V18Cu2NiP3 (P3) was studied in DFT-r2SCAN, where its density of states within about 0.4 eV of the Fermi level equals 1.052 states/eV per atom and its energy of mixing from V6NiP and V6CuP in the P3 structure equals 0.645 meV/atom.
Within DFT (LDA), ordered In0.625Ga0.375 (Fmmm) is found to have a density of states within about 0.4 eV of the Fermi level of 0.435 states/eV per atom.
Within DFT-PBEsol, a neutral interstitial boron atom in Mo5Cr3N8 (Pmm2) (32-atom supercell) is found to have a density of states within about 0.4 eV of the Fermi level of 0.505 states/eV per atom, a spin polarisation near the Fermi level of -0.62 %, a net spin moment of the cell of 0.409 μB and a largest spin moment on one atom of 0.498 μB.
Bismuth at the chromium position in TaCr2 (Fd-3m) (1 in every 16 substituted) was studied in DFT-r2SCAN, where its density of states within about 0.4 eV of the Fermi level equals 0.859 states/eV per atom.
Rh substituting for W in D019 WIr3 (P63/mmc) (1 in 6) was studied in DFT-r2SCAN, where its density of states within about 0.4 eV of the Fermi level equals 0.686 states/eV per atom.
Antimony at the silicon position in Pd3Ni3GeSi2 (P31m) (1 in every 6 substituted) was studied in MGGAC, where its density of states within about 0.4 eV of the Fermi level equals 0.238 states/eV per atom.
A neutral missing arsenic atom in Ag2SnAsSe4 (P1) (32-atom supercell) was studied in DFT-HSE06 (remark: doubtful: the cells may differ in a second way, such as a distortion that only some of them made, so their differences needn't come from the stated change), where its density of states within about 0.4 eV of the Fermi level equals 0.238 states/eV per atom.
Within DFT-r2SCAN, zinc at the platinum position in CaPtIn5 (P4/mmm) (1 in every 4 substituted) is found to have a density of states within about 0.4 eV of the Fermi level of 0.361 states/eV per atom.
Within SG4, Ti2Pt9Pd (P4/mmm) is found to have a density of states within about 0.4 eV of the Fermi level of 0.766 states/eV per atom.
Ta3Ga2N (P4_132) was studied in DFT-PBEsol (remark: doubtful: the average over energy may be far from the value at the Fermi level itself, and can even change the other way), where its density of states within about 0.4 eV of the Fermi level equals 0.410 states/eV per atom.
Palladium at the silver position in SrAgSi (I-4m2) (1 in every 10 substituted) was studied in r2SCAN+SOC, where its density of states within about 0.4 eV of the Fermi level equals 0.519 states/eV per atom.
W substituting for Sn in L12 Ni3Sn (Pm-3m) (1 in 8) was studied in DFT-r2SCAN, where its density of states within about 0.4 eV of the Fermi level equals 0.562 states/eV per atom.